DFT results

Formula; Symmetry; Case; Method; Remark; Result
anatase (titania); -; Nb at the Ti position (NbTi), with the pure elements as reservoirs; r2SCAN with HSE06 band edges; not checked against measurements; "formation energy with the Fermi level at midgap -0.21 eV; thermodynamically stable charge state at E_F = E_VBM + E_g/2 1 e"
3C-silicon carbide; F-43m, No. 216; Sr at the C position (SrC), with the pure elements as reservoirs; r2SCAN with HSE06 band edges; "not converged with the cell's size; not checked against measurements"; "formation energy with the Fermi level at midgap 10.27 eV; thermodynamically stable charge state at E_F = E_VBM + E_g/2 2 e"
sinoite (disilicon dinitride oxide); -; Ni at an interstitial site (Ni(i)), with the pure elements as reservoirs; rev-vdW-DF2 with HSE06 band edges; "a lower state may be missing; not checked against measurements"; "formation energy with the Fermi level at midgap 3.10 eV; thermodynamically stable charge state at E_F = E_VBM + E_g/2 0.00 e"
rhombohedral BTO; R3m, No. 160; B at the Ba position (BBa), with the pure elements as reservoirs; rev-vdW-DF2 with HSE06 band edges; not checked against measurements; "formation energy with the Fermi level at midgap 3.34 eV; thermodynamically stable charge state at E_F = E_VBM + E_g/2 1 e"
fluorite calcium fluoride; -; Na at the Ca position (NaCa), with the pure elements as reservoirs; rev-vdW-DF2 with HSE06 band edges; not checked against measurements; "formation energy with the Fermi level at midgap 4.08 eV; thermodynamically stable charge state at E_F = E_VBM + E_g/2 -1 e"
polar orthorhombic zirconium dioxide; -; K at an interstitial site (K(i)), with the pure elements as reservoirs; r2SCAN with HSE06 band edges; "a lower state may be missing; not checked against measurements"; "formation energy with the Fermi level at midgap 5.20 eV; thermodynamically stable charge state at E_F = E_VBM + E_g/2 1 e"
LiNbO3-type lithium tantalate; -; Zn at the Ta position (ZnTa), with the pure elements as reservoirs; r2SCAN with HSE06 band edges; not checked against measurements; "formation energy with the Fermi level at midgap 8.01 eV; thermodynamically stable charge state at E_F = E_VBM + E_g/2 -3 e"
tetragonal rutile stannic oxide; -; Bi at the Sn position (BiSn), with the pure elements as reservoirs; r2SCAN with HSE06 band edges; not checked against measurements; "formation energy with the Fermi level at midgap 2.34 eV; thermodynamically stable charge state at E_F = E_VBM + E_g/2 1 e"
HfZrO4 (HZO); Cmmm, No. 65; Ta at the Hf position (TaHf), with the pure elements as reservoirs; rev-vdW-DF2 with HSE06 band edges; not checked against measurements; "formation energy with the Fermi level at midgap 1.33 eV; thermodynamically stable charge state at E_F = E_VBM + E_g/2 1 e"
zinc-blende AlAs; F-43m; P on Al's site, with the pure elements as reservoirs; rev-vdW-DF2 with HSE06 band edges; not checked against measurements; "formation energy with the Fermi level at midgap 2.64 eV; thermodynamically stable charge state at E_F = E_VBM + E_g/2 1 e"
zinc-blende GaAs; F-43m; interstitial Pt, with the pure elements as reservoirs; rev-vdW-DF2 with HSE06 band edges; "a lower state may be missing; not checked against measurements"; "formation energy with the Fermi level at midgap 1.96 eV; thermodynamically stable charge state at E_F = E_VBM + E_g/2 0.00 e"
zinc-blende indium(III) phosphide; -; N at the P position (NP), with the pure elements as reservoirs; rev-vdW-DF2 with HSE06 band edges; not checked against measurements; "formation energy with the Fermi level at midgap 1.04 eV; thermodynamically stable charge state at E_F = E_VBM + E_g/2 0.00 e"
InAl7N8; Cm; Gd on In's site, an ordered alloy, with the pure elements as reservoirs; HSE06; "the guest's 4f shell is frozen; not checked against measurements"; "formation energy with the Fermi level at midgap -1.57 eV; thermodynamically stable charge state at E_F = E_VBM + E_g/2 0.00 e; charge-state +1 formation energy (E_F at the VB maximum) -1.95 eV; charge-state 0 formation energy (E_F at the VB maximum) -1.57 eV"
B1 magnesia; -; Rh at the Mg position (RhMg), with the pure elements as reservoirs; rev-vdW-DF2 with HSE06 band edges; not checked against measurements; "formation energy with the Fermi level at midgap 5.39 eV; thermodynamically stable charge state at E_F = E_VBM + E_g/2 1 e"
alpha-AlF3; R-3c; Mo on Al's site, with the pure elements as reservoirs; HSE06; "a hybrid suits this metal reservoir poorly; not checked against measurements"; "formation energy with the Fermi level at midgap 5.40 eV; thermodynamically stable charge state at E_F = E_VBM + E_g/2 0.00 e; charge-state +3 formation energy (E_F at the VB maximum) -1.97 eV; charge-state +2 formation energy (E_F at the VB maximum) -1.38 eV; charge-state +1 formation energy (E_F at the VB maximum) 0.91 eV; charge-state 0 formation energy (E_F at the VB maximum) 5.40 eV"
zinc-blende cadmium telluride; -; Pt at the Cd position (PtCd), with the pure elements as reservoirs; r2SCAN+rVV10 with HSE06 band edges; not checked against measurements; "formation energy with the Fermi level at midgap 2.30 eV; thermodynamically stable charge state at E_F = E_VBM + E_g/2 0.00 e"
diamond cubic silicon; -; Co at an interstitial site (Co(i)), with the pure elements as reservoirs; r2SCAN with HSE06 band edges; a lower state may be missing; "formation energy with the Fermi level at midgap 1.27 eV; thermodynamically stable charge state at E_F = E_VBM + E_g/2 1 e"
3R-MoS2; R3m; Cu on Mo's site, with the pure elements as reservoirs; rev-vdW-DF2 with HSE06 band edges; not checked against measurements; "formation energy with the Fermi level at midgap 5.80 eV; thermodynamically stable charge state at E_F = E_VBM + E_g/2 -1 e"
diamond-cubic Ge; Fd-3m; interstitial Cr, with the pure elements as reservoirs; r2SCAN with HSE06 band edges; "an unsure finite-size correction; a lower state may be missing; not checked against measurements"; "formation energy with the Fermi level at midgap 2.14 eV; thermodynamically stable charge state at E_F = E_VBM + E_g/2 1 e"
zinc-blende ZnSe; -; N at an interstitial site (N(i)), with the pure elements as reservoirs; HSE06; "a lower state may be missing; not checked against measurements"; "formation energy with the Fermi level at midgap 4.04 eV; thermodynamically stable charge state at E_F = E_VBM + E_g/2 0.00 e; charge-state +1 formation energy (E_F at the VB maximum) 3.39 eV; charge-state 0 formation energy (E_F at the VB maximum) 4.04 eV; charge-state -1 formation energy (E_F at the VB maximum) 5.90 eV"
zinc-blende GeSi; -; Zr at the Ge position (ZrGe), with the pure elements as reservoirs; HSE06; "a hybrid suits this metal reservoir poorly; not checked against measurements"; "formation energy with the Fermi level at midgap 2.29 eV; thermodynamically stable charge state at E_F = E_VBM + E_g/2 0.00 e; charge-state 0 formation energy (E_F at the VB maximum) 2.29 eV"
α-arsenic selenide; -; Ta at an interstitial site (Ta(i)), with the pure elements as reservoirs; HSE06; "a lower state may be missing; a hybrid suits this metal reservoir poorly; not checked against measurements"; "formation energy with the Fermi level at midgap 0.40 eV; thermodynamically stable charge state at E_F = E_VBM + E_g/2 1 e; charge-state +4 formation energy (E_F at the VB maximum) -1.52 eV; charge-state +1 formation energy (E_F at the VB maximum) -0.63 eV; charge-state -1 formation energy (E_F at the VB maximum) 1.82 eV"
CuAu-ordered GaAlAs2; P-4m2; Si on As's site, an ordered alloy, with the pure elements as reservoirs; rev-vdW-DF2 with HSE06 band edges; not checked against measurements; "formation energy with the Fermi level at midgap 1.32 eV; thermodynamically stable charge state at E_F = E_VBM + E_g/2 -1 e"
zinc-blende InAs; F-43m; Pd on In's site, with the pure elements as reservoirs; r2SCAN+rVV10 with HSE06 band edges; "a lower state may be missing; not checked against measurements"; "formation energy with the Fermi level at midgap 2.04 eV; thermodynamically stable charge state at E_F = E_VBM + E_g/2 0.00 e"